Calculated properties

## Hf7Rh6 (R-3m, no. 166), same cell size and shape as Ta7Rh6
PBEsol results
average DOS within approximately ±0.4 eV of the Fermi level: 0.719 states/eV per atom

## Zr4NiPd3P4 (Fmm2, no. 42)
SOGGA11 results
average DOS within approximately ±0.4 eV of the Fermi level: 0.542 states/eV per atom

## MgSnS2 (P4/mmm, no. 123)
LDA results
average DOS within approximately ±0.4 eV of the Fermi level: 0.094 states/eV per atom

## CrPd9Ag2 (P4/mmm), no spin
vdW-DF-cx results
average DOS within approximately ±0.4 eV of the Fermi level: 1.297 states/eV per atom

## HfTi3Co2Au2 (Cm, no. 8), 10 GPa
r²SCAN results
average DOS within approximately ±0.4 eV of the Fermi level: 0.746 states/eV per atom

## FeMnCo2Pt8 (P-31m, no. 162)
HSE06 results
average DOS within approximately ±0.4 eV of the Fermi level: 0.439 states/eV per atom
spin polarization near the Fermi level: -29.24 %
largest atomic spin magnetic moment: 4.188 μ_B

## Au3CuSn3 (R-3, no. 148)
r²SCAN results
average DOS within approximately ±0.4 eV of the Fermi level: 0.327 states/eV per atom

## Ba2FeO5 (I4mm, no. 107), magnetic ordering: UUD
PBEsol results
remark: doubtful: the average over energy may be far from the value at the Fermi level itself, and can even change the other way
average DOS within approximately ±0.4 eV of the Fermi level: 0.451 states/eV per atom